r²SCAN with spin–orbit coupling predicts that holes in CsAuF$_4$ [Immm, #71] has a highest power factor over relaxation time (300 K) of 6.2 ×10¹⁰ W/(m K² s), a highest power factor over relaxation time (600 K) of 5.8 ×10¹⁰ W/(m K² s) and a highest power factor over relaxation time (900 K) of 4.7 ×10¹⁰ W/(m K² s).